Crystal, Space group, Case, Method, Remark, Result, experiment
Pt6SbAs, No. 107, -, LDA, doubtful: it includes the strain energy of another functional's geometry, formation energy -0.05 eV/atom, -
SnO, -, sheet, WC, -, computed band gap 3.03 eV, -
W2S3Te, No. 156, -, LDA, -, computed band gap 0.46 eV, -
Cd3ZnSSe3, No. 6, under biaxial strain of +2.4% in the (001) plane, PET-OMat-S (machine-learned potential), -, volume 28.0 Å³/atom, -
1T-WTe2, -, -, rVV10, -, formation energy 0.22 eV/atom, "WTe2 (Pmn21): formation enthalpy = -38 kJ/mol (single crystal, 298.15 K, fluorine combustion calorimetry)"
NaNdS2, No. 166, -, r2SCAN0+D4, -, net magnetic moment 0.75 μB/atom, -
AuAg3Sn4, No. 12, -, PBEsol, -, density of states within about 0.2 eV of the Fermi level 0.362 states/eV per atom, -
WReS2Se2, P-6m2, +0.75% biaxial strain in the (0001) plane, r2SCAN+rVV10, -, "density of states within about 0.2 eV of the Fermi level 0.486 states/eV per atom; energy relative to the unstrained cell 1.157 meV/atom; mean in-plane stress, positive in tension 1.277 GPa", -
SbNiS3, No. 12, -, r2SCAN+rVV10, -, density of states within about 0.2 eV of the Fermi level 0.422 states/eV per atom, -
CsLi3S2, No. 164, -, PW91, -, hole mass (harmonic mean over directions) 2.697 m_e, -
zinc-blende ZnSe, No. 216, "(001) plane strained biaxially by +2%, remaining dimensions unchanged", RPBE+D3, -, "energy relative to the unstrained cell 6.129 meV/atom; mean in-plane stress, positive in tension 2.346 GPa", -
ZnTe, No. 216, -, PBE0, -, computed smallest direct gap 2.495 eV, "band gap = 2.26 eV (cubic, 300 K)"